DFT results

Crystal & Space group & System & Theory & Result \\
\hline
Sc5InN6 & C2/m, No. 12 & - & GGA-PBEsol & theoretical direct band gap 1.165 eV \\
W3Mo3PtAg & Pmmm, No. 47 & - & GGA-PBEsol & wavenumber of the lowest-lying optical phonon at the Brillouin zone centre (negative if imaginary) 111.3 1/cm \\
LaNaO2 & R-3m, No. 166 & on the lattice of LaCuO2 & GGA-PBEsol & theoretical direct band gap 1.733 eV \\
Pb2SnI6 & P3m1 & - & DFT-LDA & theoretical direct band gap 1.829 eV \\